Simulation summary

Task: estimate the DFT-PBE result for Ti3HgN (Pm-3m).
Answer: net spin moment 0.16 μB/atom

Task: estimate the HSEsol result for Sr2P2Se6 (P2_1/c).
Answer: net spin moment 0.00 μB/atom

Q: What does DFT-r2SCAN give for KTl intermetallic (R32)?
A: The net spin moment is 0.00 μB/atom.

Q: What does r2SCAN+rVV10 give for the potassium arsenide K3As7 (P-1)?
A: The net spin moment is 0.00 μB/atom.

Q: What does r2SCAN+rVV10 give for CaICl (R-3m)?
A: The net spin moment is 0.00 μB/atom.

Q: What does DFT-HSE06 give for GaRuO4 (P21/c)?
A: The net spin moment is 0.00 μB/atom.

Q: What does r2SCAN+U give for tetragonal niobium oxide phosphate?
A: The net spin moment is 0.00 μB/atom.

Task: estimate the r2SCAN+U+rVV10 result for the nickel oxide Ni7O8 (Fm-3m).
Answer: net spin moment 0.00 μB/atom

Q: What does DFT-r2SCAN give for the sodium manganese nickel phosphide Na2MnNiP2 (P4/nmm)?
A: The net spin moment is 0.00 μB/atom.

Q: What does DFT-PBE give for Tb2WB6 (P6/mmm) (remark: 4f moments left out)?
A: The net spin moment is 0.00 μB/atom.

Task: estimate the DFT-r2SCAN result for Be2SiON2 (P63mc).
Answer: net spin moment 0.00 μB/atom

Q: What does r2SCAN+rVV10 give for Be2Ti2ON2 (R-3m)?
A: The net spin moment is 0.00 μB/atom.